InGaZnO4 (amorphous), Ga atom (bonded to 4 O; 3.65 Å from the defect) at an O vacancy holding one H (charge +1; as H on metal; the missing O was bonded to 1 In, 1 Ga and 2 Zn; nearest metals Ga at 1.9 Å, In at 2.3 Å, Zn at 2.6 Å, Zn at 3.1 Å and In at 3.6 Å) / HSE06 on r2SCAN geometries (remark: such values missed their lab check; a learned potential made the glass; includes a lasting rearrangement of the glass) / gallium-71 quadrupolar coupling C_Q: 14.0 MHz
aqueous cleavage of the Si-O bond of Si(OPO(OH)2)(OSiH3)2-OSiH3 (a cluster model of SiO2) by H3PO4, 3 further explicit waters, etchant at 1 mol/L, associative path / PBE0-D3(BJ)/SMD//B3LYP-D4 (remark: this method missed its lab check) / Δ‡G at 25 °C (greatest increase from the reactants or any preceding local minimum): 48.7 kJ/mol / log10 of the pseudo-first-order Eyring rate constant per bond in s⁻¹ at 25 °C and 1 mol/L etchant: 4.3
diamond cubic Si in Fd-3m, Na on Si's site / DFT (r2SCAN) (remark: this charge state isn't settled; may be far off, from a poor partition) / Bader charge of the Na atom in charge state +1: 0.79 e / Bader charge of the Na atom in charge state -1: 0.80 e
interstitial N at the asymmetric 70° grain boundary (10 -6 -4 1)/(8 -6 -2 -9) in hcp Ru, site ranked 42 of 130 from the most stable by a learned potential, 0.99 solute atoms per nm² / r2SCAN + Landauer transport (remark: this method missed its lab check on pure metals' clean boundaries) / ΔγGB (specific resistance change from the clean GB): 0.074 fΩ m² / RA: 0.834 fΩ m² / mean reflection coefficient for electrons arriving from the (10 -6 -4 1) grain: 54.1 % / mean reflection coefficient for electrons arriving from the (8 -6 -2 -9) grain: 59.6 % / Landauer conductance per unit cross-sectional area: 0.6813 ×10¹⁵ S/m²